DFT results

We ran GGA-PBEsol on CaBa₂Se₂F₂ in No. 115 and found that its enthalpy of formation is -2.77 eV atom⁻¹.

We ran LDA on Nb₂O₅ in No. 2 (at 16 GPa) and found that its directional harmonic mean hole mass ⟨1/m_h*⟩⁻¹ is 1.010 m0.

When TeF₆ in No. 229 (at 6 GPa) is calculated with HSE06+D3, the electron band mass is 0.69 m0.

We ran GGA-PBEsol on RuYbS₃ in No. 62 and found that its average volume per atom is 17.2 Å³ per atom.